First-principles data

glassy Ge2Te3Se5 | r2SCAN with HSE06's shift (remark: a learned potential made the glass) | refractive index at 1550 nm 3.027
glassy arsenic-antimony-tellurium-sulfur (15 at.% As, 30 at.% Sb, 31 at.% Te and 24 at.% S) | r2SCAN with HSE06's shift (remark: a learned potential made the glass) | refractive index at 1550 nm 4.063
glassy germanium-antimony-selenium (15 at.% Ge, 51 at.% Sb and 34 at.% Se) | r2SCAN with HSE06's shift (remark: a learned potential made the glass) | refractive index at 1550 nm 4.835
amorphous Ge27Se45Te28 | r2SCAN with HSE06's shift (remark: a learned potential made the glass) | refractive index at 1550 nm 2.887